{"formula": "ordered Hf₀.₄Zr₀.₆S₂", "sg": "#12", "case": "nanosheet, 2-layer", "xc": "r2SCAN+D3(BJ)", "cleavage energy [J/m²]": 0.35}
{"formula": "antimony telluride (Sb₂Te₃)", "sg": "#166", "case": "nanosheet, 1L", "xc": "PBE+D3(BJ)", "cleavage energy [J/m²]": 0.48}